DFT results

formula, symmetry, functional, mean atomic volume [A^3/atom]
BaCu2In, Pmma, r²SCAN, 24
Ni4MgIn5Sn2, P-42m, LDA, 19